DFT results

- Rb₂AgCrS₄ (Fddd): r2SCAN+rVV10 distance to the next valence band of its spin 0.00 eV
- Ba₂SrZn₆ (P6/mmm): r2SCAN formation energy -0.21 eV/atom
- BaIrV₂O₈ (P3̄): r2SCAN field gradient Vzz (Ba) -5.50 ×10²¹ V/m², field gradient's asymmetry (Ba) 0.00, quadrupole coupling size (Ba) 31.4 MHz, highest NQR line (Ba) 15.7 MHz, field gradient Vzz (V) 1.33 ×10²¹ V/m², field gradient's asymmetry (V) 0.00
- DyErGeCl₂ (P3m1): r2SCAN+rVV10 shifted to the HSE06 gap refractive index at 589 nm (across c) 2.21, refractive index at 589 nm (along c) 3.15
- SrAg₃Ni₄O₁₂ (Im3̄): r2SCAN+U volume 10.2 Å³/atom
- Ni₅Zn (Cmmm): r2SCAN interband ε2 (3 eV) 10, interband ε2 (5 eV) 7.0
- YTiS3 (Pnma): r2SCAN bulk over shear modulus 2.02, longitudinal sound speed 6.07 km/s, transverse sound speed 3.31 km/s, mean sound speed 3.70 km/s, Debye temperature 407 K, minimum lattice thermal conductivity 0.96 W/(m K)
- RbK₂Np₃S₈ (Cm): r2SCAN+rVV10 shifted to the HSE06 gap refractive index at 589 nm (at 14° from a) 2.01, refractive index at 589 nm (along b) 2.37, refractive index at 589 nm (at 47° from c) 2.18
- MoCrRuPt (Pmmm): r2SCAN unscreened plasma energy of free electrons 5.89 eV, least unscreened plasma energy over polarisations 5.50 eV, lowest plasmon 12.73 eV, plasmonic quality −ε1/ε2 at 633 nm 0.01, sunlight absorbed by an opaque piece 34 %, daylight through a 10 nm film 10 %
- AcRuO₄Cl (C2/m): r2SCAN shifted to the HSE06 gap refractive index at long wavelengths 1.98, electronic permittivity 3.92, refractive index at 589 nm 2.08, birefringence at long wavelengths 0.185, birefringence at 589 nm 0.233, onset of direct absorption at 1 per μm 2.52 eV
- MoNiIr (P21/m): r2SCAN electrons per atom (filled shells, Mo 4d) 5.3, band centre from the Fermi level (filled shells, Mo 4d) -3.07 eV, electrons per atom (filled shells, Ni 3d) 8.8, band centre from the Fermi level (filled shells, Ni 3d) -2.04 eV, electrons per atom (filled shells, Ir 5d) 7.8, band centre from the Fermi level (filled shells, Ir 5d) -3.81 eV
- CaHfNi₄Si₄ (P4/mmm): r2SCAN reflectance (450 nm) 39 %, reflectance (550 nm) 42 %, reflectance (633 nm) 51 %, reflectance (650 nm) 54 %
- Mg8Al3 (P-1): r2SCAN volume 21.1 Å³/atom
- CaB4 (P4/mbm): r2SCAN volume 10.4 Å³/atom
- KLi₂AgI₄ (I4̄2m): r2SCAN+rVV10 energy above hull 50 meV/atom, cohesive energy 2.77 eV/atom, density 4.09 g/cm³, formation energy with spin-orbit coupling -1.109 eV/atom
- IrNb₃S₈ (C2/m): r2SCAN+rVV10 states at the Fermi level 0.26 per eV per atom
- NbMnPd6 (P4/mmm): r2SCAN permittivity at 633 nm (ε1) 3.3, permittivity at 633 nm (ε2) 40
- Ba₂Cu₂Zn₁₅ (R3̄m): r2SCAN interband ε2 (0.5 eV) 131, interband ε2 (0.75 eV) 73, interband ε2 (1 eV) 51, interband ε2 (1.25 eV) 41, interband ε2 (1.5 eV) 33, interband ε2 (2 eV) 25
- beta-AlH₃: r2SCAN mean Bader charge (Al) 2.38 e, mean Bader charge (H) -0.79 e
- AgTaS₃ (Cmcm): r2SCAN electrons per atom (filled shells, Ag 4d) 9.8, band centre from the Fermi level (filled shells, Ag 4d) -3.87 eV, electrons per atom (filled shells, Ta 5d) 3.6, electrons per atom (filled shells, S 3p) 4.5, band centre from the Fermi level (filled shells, S 3p) -3.90 eV
- La₄Al₂O₉ (P2₁/c): r2SCAN volume 15.8 Å³/atom
- CrNi5Ir2 (Pbam): r2SCAN states at the Fermi level per eV per atom of its element (Cr 3d) 1.01, states at the Fermi level per eV per atom of its element (Ni 3d) 1.03, states at the Fermi level per eV per atom of its element (Ir 5d) 0.93
- Ti₅Au₆Zn (Immm): r2SCAN net spin moment (with spin-orbit coupling) 5.32 μB per formula unit
- Ti2GeO6 (P42/mnm): r2SCAN density 4.85 g/cm³
- BaCu₂SbAs (P4/nmm): r2SCAN states at the Fermi level 0.38 per eV per atom
- Ba2SiAs2 (P21/c): r2SCAN+rVV10 formation energy -1.13 eV/atom
- Ag₂V₂O₇ (C2/c): HSE06 calculated band gap 1.94 eV
- C₄₈H₂₆S₂ (C2): r2SCAN+rVV10 shifted to the HSE06 gap calculated onset above band gap 0.01 eV, onset of direct absorption at 10 per μm 2.76 eV, direct absorption at 589 nm 0.00 per μm, efficiency of an ideal solar cell 0.5 μm thick by direct absorption 8.4 %
- Rb2LiYSb2 (Ibam): r2SCAN+rVV10 calculated least direct gap 1.28 eV, calculated band gap with spin-orbit coupling 1.24 eV
- Na₂YSbTe₄ (P2/m): r2SCAN+rVV10 mean Bader basin volume (Na) 10.2 Å³, mean Bader basin volume (Y) 16.5 Å³, mean Bader basin volume (Sb) 24.7 Å³, mean Bader basin volume (Te) 47.0 Å³
- Zr₂ZnGa₃ (Fmmm): r2SCAN nearest neighbours (Zn–Ga) 2.42 Å, nearest neighbours (Zr–Ga) 2.95 Å
- LaRh4Ir2 (I4/mmm): r2SCAN unscreened plasma energy of free electrons 4.85 eV, least unscreened plasma energy over polarisations 4.33 eV, lowest plasmon 9.34 eV, plasmonic quality −ε1/ε2 at 633 nm 0.28, sunlight absorbed by an opaque piece 30 %, daylight through a 10 nm film 15 %